compound & space group & method & result \\
\hline
CuPt$_{6}$W & P4/mmm, #123 & r2SCAN & field gradient Vzz (W) -4.04 ×10²¹ V/m²; field gradient's asymmetry (W) 0.00; field gradient Vzz (Cu) 0.35 ×10²¹ V/m²; field gradient's asymmetry (Cu) 0.00; quadrupole coupling size (Cu) 1.85 MHz; highest NQR line (Cu) 0.926 MHz \\
CaRu2O6 & Pnma & r2SCAN & field gradient Vzz (Ca) 1.53 ×10²¹ V/m²; field gradient's asymmetry (Ca) 0.67; quadrupole coupling size (Ca) 1.51 MHz; highest NQR line (Ca) 0.308 MHz; field gradient Vzz (Ru) -1.73 ×10²¹ V/m²; field gradient's asymmetry (Ru) 0.33 \\
ReMg$_{2}$Li$_{3}$O$_{6}$ & C2/m, #12 & r2SCAN & field gradient Vzz (Mg) 0.36 ×10²¹ V/m²; field gradient's asymmetry (Mg) 0.40; quadrupole coupling size (Mg) 1.75 MHz; highest NQR line (Mg) 0.511 MHz; field gradient Vzz (Re) -18.0 ×10²¹ V/m²; field gradient's asymmetry (Re) 0.43 \\
CuLi$_{3}$P$_{3}$ & C2/m, #12 & r2SCAN & field gradient Vzz (Cu) -1.67 ×10²¹ V/m²; field gradient's asymmetry (Cu) 0.72; quadrupole coupling size (Cu) 8.88 MHz; highest NQR line (Cu) 4.81 MHz \\
Li6BrCl5 & C2/m & r2SCAN & field gradient Vzz (Br) -0.32 ×10²¹ V/m²; field gradient's asymmetry (Br) 0.33; quadrupole coupling size (Br) 2.37 MHz; highest NQR line (Br) 1.21 MHz \\
Cu$_{3}$Mg$_{2}$Ge & P6$_{3}$/mmc, #194 & r2SCAN & field gradient Vzz (Mg) -0.74 ×10²¹ V/m²; field gradient's asymmetry (Mg) 0.00; quadrupole coupling size (Mg) 3.54 MHz; highest NQR line (Mg) 1.06 MHz; field gradient Vzz (Cu) -3.52 ×10²¹ V/m²; field gradient's asymmetry (Cu) 0.21 \\
PdRuTi$_{2}$Sb$_{2}$ & I$\bar{4}$2d, #122 & r2SCAN & field gradient Vzz (Ti) -2.31 ×10²¹ V/m²; field gradient's asymmetry (Ti) 0.88; quadrupole coupling size (Ti) 13.8 MHz; highest NQR line (Ti) 2.71 MHz; field gradient Vzz (Ru) 0.73 ×10²¹ V/m²; field gradient's asymmetry (Ru) 0.00 \\
Mn$_{2}$Se$_{3}$ & R$\bar{3}$m, #166 & r2SCAN+rVV10 & field gradient Vzz (Mn) 1.05 ×10²¹ V/m²; field gradient's asymmetry (Mn) 0.00; quadrupole coupling size (Mn) 8.34 MHz; highest NQR line (Mn) 2.50 MHz \\